Calculated properties

crystal & symmetry & method & result \\
\hline
Sr2FeOsO6 & P4/m & r2SCAN & r²SCAN-calculated μ_0M_s 0.00 T \\
CaRe4Al8 & I4/mmm & r2SCAN & volume 16.3 Å^3/atom \\
Tl2ThCl6 (thallium thorium chloride) & Fm-3m, no. 225 & HSE06 & calculated Eg 5.16 eV \\
CsMnScTe3 (cesium manganese scandium telluride) & Cmcm, no. 63 & r2SCAN & volumetric mass density 4.86 g/cm³; signed distance to the hull of all other phases (positive above) -3 meV per atom; cohesive energy 3.69 eV/atom \\
LiBeH3 (lithium beryllium hydride) & P-1, no. 2 & r2SCAN & E_f -0.25 eV/atom \\
MnTe (manganese telluride) & Pnma, no. 62 & r²SCAN+rVV10 & magnetic moment per atom 0.00 μB per atom \\
RbNb3O2N4 & Cmcm, no. 63 & r²SCAN+rVV10 & volumetric mass density 4.87 g/cm³; signed distance to the hull of all other phases (positive above) 33 meV per atom; cohesive energy 6.24 eV/atom \\
Co2Ni3Al6 & P4/mmm & r2SCAN & bulk elastic modulus 156 GPa \\